Computed values

Task: estimate the r2SCAN+rVV10 result for Bi₂SnCd (I-42d, No. 122).
Answer: calculated density 7.18 g/cm^3, decomposition energy (negative if stable) 82 meV atom⁻¹, cohesive energy (E_coh) 2.39 eV per atom and density of states at the Fermi level 0.04 per eV per atom

Q: What does r²SCAN give for Re₂Lu₅O₁₂ (C2/m, No. 12)?
A: The calculated density is 10.08 g/cm^3, the decomposition energy (negative if stable) is -26 meV atom⁻¹ and the cohesive energy (E_coh) is 6.88 eV per atom.

Task: estimate the r²SCAN result for CdPdLa (P-62m, No. 189).
Answer: calculated density 8.28 g/cm^3, decomposition energy (negative if stable) -2 meV atom⁻¹, cohesive energy (E_coh) 3.76 eV per atom and density of states at the Fermi level 0.70 per eV per atom

Q: What does r2SCAN+rVV10 give for In₂BeCd₄Te₈ (I-4m2, No. 119)?
A: The calculated density is 5.75 g/cm^3, the decomposition energy (negative if stable) is 26 meV atom⁻¹ and the cohesive energy (E_coh) is 2.77 eV per atom.

Q: What does r²SCAN give for TaZn₂N₃ (Cmc2₁, No. 36)?
A: The calculated density is 7.78 g/cm^3, the decomposition energy (negative if stable) is -107 meV atom⁻¹ and the cohesive energy (E_coh) is 4.90 eV per atom.

Q: What does r²SCAN give for rocksalt lanthanum mononitride?
A: The calculated density is 6.80 g/cm^3, the decomposition energy (negative if stable) is 12 meV atom⁻¹ and the cohesive energy (E_coh) is 5.88 eV per atom.
Measurements on it find a density of 6.73 g/cm³ and a cohesive energy of 1205 kJ/mol (heats of formation).

Task: estimate the r²SCAN result for defect chalcopyrite cadmium gallium telluride.
Answer: calculated density 5.51 g/cm^3, decomposition energy (negative if stable) -16 meV atom⁻¹ and cohesive energy (E_coh) 2.73 eV per atom
Experiment gives CdGa2Te4 (I-4) a density of 5.77 g/cm³ (defect chalcopyrite).

Task: estimate the r²SCAN result for YCu4Zn8 (I4/mmm).
Answer: calculated density 7.78 g/cm^3, decomposition energy (negative if stable) 14 meV atom⁻¹, cohesive energy (E_coh) 2.65 eV per atom and density of states at the Fermi level 0.41 per eV per atom

Q: What does r²SCAN give for pyrite platinum dinitride?
A: The calculated density is 13.23 g/cm^3, the decomposition energy (negative if stable) is 359 meV atom⁻¹ and the cohesive energy (E_coh) is 4.74 eV per atom.

Task: estimate the GGA-PBEsol result for Sc₂O (I4₁/amd, No. 141).
Answer: calculated density 3.88 g/cm^3, decomposition energy (negative if stable) -37 meV atom⁻¹ and density of states at the Fermi level 0.79 per eV per atom

Task: estimate the r²SCAN result for Sc₃S₂ (R-3m, No. 166).
Answer: calculated density 3.38 g/cm^3, decomposition energy (negative if stable) 8 meV atom⁻¹, cohesive energy (E_coh) 5.29 eV per atom and density of states at the Fermi level 0.56 per eV per atom

Q: What does r²SCAN give for Lu5Ge4 (Cmce)?
A: The calculated density is 9.61 g/cm^3, the decomposition energy (negative if stable) is -2 meV atom⁻¹, the cohesive energy (E_coh) is 5.04 eV per atom and the density of states at the Fermi level is 0.33 per eV per atom.

Task: estimate the r²SCAN result for Th₄LaAs₅ (C2/m, No. 12).
Answer: calculated density 8.68 g/cm^3, decomposition energy (negative if stable) 2 meV atom⁻¹, cohesive energy (E_coh) 5.85 eV per atom and density of states at the Fermi level 0.57 per eV per atom

Task: estimate the r2SCAN+U result for barium hypomanganate (R-3m, No. 166).
Answer: calculated density 5.33 g/cm^3 and decomposition energy (negative if stable) 0 meV atom⁻¹
As measured, it has a density of 5.25 g/cm³.

Q: What does r2SCAN+rVV10 give for InSbF₆ (R-3, No. 148)?
A: The calculated density is 4.75 g/cm^3, the decomposition energy (negative if stable) is 255 meV atom⁻¹ and the cohesive energy (E_coh) is 3.73 eV per atom.

Task: estimate the r²SCAN result for Sc₄GeN₃ (P6₃/mmc, No. 194).
Answer: calculated density 4.59 g/cm^3, decomposition energy (negative if stable) 31 meV atom⁻¹, cohesive energy (E_coh) 6.12 eV per atom and density of states at the Fermi level 0.14 per eV per atom

Q: What does r²SCAN give for Ga₂In₆PtO₈ (Fm-3m, No. 225)?
A: The calculated density is 7.58 g/cm^3, the decomposition energy (negative if stable) is -36 meV atom⁻¹ and the cohesive energy (E_coh) is 4.52 eV per atom.

Task: estimate the r²SCAN result for wurtz-kesterite SnZnLi₂S₄.
Answer: calculated density 3.16 g/cm^3, decomposition energy (negative if stable) -23 meV atom⁻¹ and cohesive energy (E_coh) 3.50 eV per atom
Experimentally, SnZnLi2S4 (phase not stated) has a density of 3.173 g/cm³ (calculated from X-ray cell).

Q: What does r²SCAN give for ScYSrTe₄ (P2/m, No. 10)?
A: The calculated density is 4.97 g/cm^3, the decomposition energy (negative if stable) is 28 meV atom⁻¹ and the cohesive energy (E_coh) is 4.39 eV per atom.

Task: estimate the r2SCAN+rVV10 result for In₂Na₂GeS₆ (Cc, No. 9).
Answer: calculated density 3.27 g/cm^3, decomposition energy (negative if stable) 9 meV atom⁻¹ and cohesive energy (E_coh) 3.65 eV per atom
As measured, it has a density of 3.255 g/cm³ (monoclinic, from X-ray cell).

Task: estimate the vdW-DF-cx result for Hg₃SeS₂ (C2, No. 5).
Answer: calculated density 8.55 g/cm^3 and decomposition energy (negative if stable) -5 meV atom⁻¹

Q: What does r2SCAN+U give for V₄Zn₂O₉ (C2/m, No. 12)?
A: The calculated density is 5.13 g/cm^3 and the decomposition energy (negative if stable) is 88 meV atom⁻¹.

Task: estimate the r²SCAN result for Nb₄TiSr₃O₁₅ (Pc, No. 7).
Answer: calculated density 4.96 g/cm^3, decomposition energy (negative if stable) 39 meV atom⁻¹ and cohesive energy (E_coh) 6.57 eV per atom

Task: estimate the r²SCAN result for PtScSi₂ (Pnma, No. 62).
Answer: calculated density 7.25 g/cm^3, decomposition energy (negative if stable) 50 meV atom⁻¹, cohesive energy (E_coh) 5.66 eV per atom and density of states at the Fermi level 0.37 per eV per atom